Simulation summary

Task: estimate the DFT-PBE result for a two-dimensional (2D) nanosheet of SnGeRhVTe<sub>6</sub> (remark: doubtful).
Answer: ionization energy 4.78 eV

Q: What does DFT-HSE06 give for a two-dimensional (2D) nanosheet of BiSbSe<sub>2</sub>Te (remark: doubtful)?
A: The ionization energy is 5.89 eV.

Task: estimate the DFT (LDA) result for a two-dimensional (2D) nanosheet of In<sub>5</sub>GaS<sub>6</sub> (remark: doubtful).
Answer: ionization energy 6.60 eV

Q: What does DFT-PBE give for a two-dimensional (2D) nanosheet of PbS (same cell size and shape as SnS)?
A: The ionization energy is 4.24 eV.